compound	symmetry	functional	spectral width of the hyperbolic regime [eV]	⟨ε2^inter⟩ (800–2500 nm)
orthorhombic AgAu5Pd2	Pbam	r2SCAN	0.00	15
tetragonal Al5Zn4	I4/mmm	r2SCAN	0.00	25
trigonal AcHPdSb	P3m1	r2SCAN	0.00	17
tetragonal Mg2SrZn4	I4/mmm	r2SCAN	0.00	47